1. R8 germanium, Si_{Ge} defect (site 1 of 2), site fraction 1/32: rSCAN (remark: doubtful: it includes the strain energy of another functional's geometry) substitutional energy 0.3 eV